DFT results

Formula & Space group & Case & Theory & Remark & Result \\
\hline
alpha-GaN & - & arsenic on the nitrogen site neighboring a nitrogen self-interstitial & DFT-HSE06 & As_N–N_i(+3) has rearranged away from the named sites & transition level above valence band (+3/+1) 1.34 eV; transition level below conduction band (+3/+1) 1.85 eV \\
Mo$_{4}$O$_{15}$Y$_{2}$ & P2$_{1}$/c, no. 14 & fluorine on the oxygen site, reduced coordinates (0.28, 0.65, 0.08), position 4e & DFT-HSE06 & - & transition level above valence band (+1/0) 3.86 eV; transition level below conduction band (+1/0) 0.94 eV \\
roterbärite (BiCuPdSe$_{3}$) & - & copper vacancy & DD-RSH-CAM & - & transition level above valence band (0/-1) 0.01 eV; transition level below conduction band (0/-1) 1.02 eV \\
Cu$_{2}$HgS$_{2}$Se$_{2}$Si & Fmm2, no. 42 & phosphorus on the silicon site & DFT-HSE06 & - & transition level above valence band (+1/0) 1.30 eV; transition level below conduction band (+1/0) 0.01 eV \\
cubic O$_{3}$Y$_{2}$ & - & calcium on the yttrium site neighboring an oxygen vacancy & PBE0 & - & transition level above valence band (+1/0) 3.85 eV; transition level above valence band (0/-1) 5.00 eV \\
kesterite Cu$_{2}$GeS$_{4}$Zn & - & lithium on the zinc site & DFT-HSE06 & - & transition level above valence band (0/-1) 0.07 eV; transition level below conduction band (0/-1) 1.83 eV \\
HfO$_{4}$Zr & Pc, no. 7 & gallium on the hafnium site neighboring yttrium on the zirconium site, modeled as an ordered alloy & DFT-HSE06 & the host may rearrange around Ga_Hf–Y_Zr(+2); the host may rearrange around Ga_Hf–Y_Zr(+1) & transition level above valence band (+2/+1) 0.40 eV; transition level below conduction band (+2/+1) 5.19 eV \\
MgF2 & Pbcn & interstitial Li & DFT-HSE06 & - & transition level above valence band (+1/0) 9.41 eV; transition level below conduction band (+1/0) 0.25 eV \\
BaZnPF & P4/nmm & O on F's site & DFT-HSE06 & - & transition level above valence band (0/-1) 0.05 eV; transition level below conduction band (0/-1) 1.18 eV \\
pyrochlore Sc2Si2O7 & Fd-3m & interstitial H & DD-RSH-CAM & - & transition level above valence band (+1/-1) 4.98 eV; transition level below conduction band (+1/-1) 2.27 eV \\
CdSe$_{5}$Zn$_{4}$ & R3m, no. 160 & selenium self-interstitial & DFT-HSE06 & - & transition level above valence band (+1/0) 0.36 eV; transition level below conduction band (+1/0) 1.55 eV \\
Ni$_{2}$O$_{7}$Sc$_{2}$ & Fd-3m, no. 227 & magnesium on the scandium site & DFT-HSE06 & further charges may be stable & transition level above valence band (0/-1) 0.49 eV; transition level below conduction band (0/-1) 1.52 eV \\
Cu2BeSnS4 & I-42m & N on S's site & DD-RSH-CAM & - & transition level above valence band (0/-1) 1.13 eV; transition level below conduction band (0/-1) 0.40 eV \\
AlGa$_{3}$O$_{6}$ & P-1, no. 2 & aluminum vacancy & r2SCAN with HSE06 band edges & - & transition level above valence band (-2/-3) 2.66 eV; transition level below conduction band (-2/-3) 1.97 eV \\
F$_{6}$GeLi$_{2}$ & P4$_{2}$/mnm, no. 136 & sulfur on the fluorine site, 8j site at (0.31, 0.31, 0.35) & r2SCAN with HSE06 band edges & further charges may be stable & transition level above valence band (0/-1) 5.62 eV; transition level below conduction band (0/-1) 3.19 eV \\
olivine-type Ca$_{2}$Se$_{4}$Si & - & interstitial hydrogen atom & DD-RSH-CAM & - & transition level above valence band (+1/-1) 2.47 eV; transition level below conduction band (+1/-1) 1.74 eV \\